Calculated properties

Within DFT (r2SCAN), AgMg3(CO3)4 (space group C2) is found to have a 1D u_rms(Ag) at 0 K of 0.041 Å, a 1D u_rms(Mg) at 0 K of 0.051 Å, a 1D u_rms(C) at 0 K of 0.050 Å and a 1D u_rms(O) at 0 K of 0.059 Å. LuNpON (space group Pmma) was studied in DFT (r2SCAN), where its average volume per atom equals 16.8 Å^3/atom. Within DFT (r2SCAN), CaFeAgP (space group P4/nmm) (remark: With all its spins parallel, the crystal lies 80 meV per spin above this order in r2SCAN, which is far less than in the model. So its spins don't follow the model, and none of these values can be relied on) is found to have a minimum magnon velocity v_min of 35 km s⁻¹. VFeIr2 (space group P4/mmm) was studied in DFT (r2SCAN), where its principal EFG component V_zz at the Ir site equals 10.6 ×10²¹ V/m², its quadrupole asymmetry parameter for iridium equals 0.38, its magnitude of C_Q(Ir) equals 210 MHz and its frequency of the uppermost Ir NQR line equals 107 MHz. Within r2SCAN with HSE06 band edges, a Ga antisite on the Ag site (GaAg) in Ag2GaBO4 (space group I-4) (2a (0, 0, 0)) (remark: further charges may be stable) is found to have a (+1/0) thermodynamic transition level above the valence band edge of 2.04 eV. Sr6Ag2O (space group P21/c) was studied in DFT (r2SCAN), where its magnetization M equals 0.00 Bohr magnetons per atom. A substitutional Fe impurity at the Ga site (FeGa) in Ca6GaN5 (space group P63/mcm) (at the allowed chemical potentials that minimize its formation energy) was studied in r2SCAN with HSE06 band edges (remark: further charges may be stable), where its E_f(q = +3, E_F = E_VBM) equals -1.42 eV. Within HSE06 + spin-orbit coupling, holes in NaB3H8 (space group Pmn21) is found to have an absolute Seebeck coefficient S(T = 900 K) at doping level N = 1e+18 cm⁻³ of 802 μV/K, an absolute Seebeck coefficient S(T = 900 K) at doping level N = 1e+19 cm⁻³ of 603 μV/K, an absolute Seebeck coefficient S(T = 900 K) at doping level N = 1e+20 cm⁻³ of 405 μV/K and an absolute Seebeck coefficient S(T = 900 K) at doping level N = 1e+21 cm⁻³ of 211 μV/K.